wurtzite GaN [P63mc], V_Ga–V_N pair, net charge 0 e
functional: DFT-r2SCAN
remark: such values missed their lab check, which had only other elements
initial-state shift in Ga 2p core-electron binding energy (ΔCEBE) from its perfect-crystal value, for a single atom 4.0 Å from the defect center: -0.63 eV